Computed values

When a (100) slab of tetragonal Rh-Ga compound RhGa3 in P4_2/mnm (16.2 Å film) is calculated with r2SCAN+SOC (remark: doubtful: it includes the strain energy of another functional's geometry), the surface formation energy is 1.43 J m⁻².

We ran SOGGA on a (001) slab of tetragonal CaCu4P2 (calcium copper phosphide) in P4_2/mnm (9.4 Å film) (remark: doubtful: it includes the strain energy of another functional's geometry) and found that its surface formation energy is 1.34 J m⁻².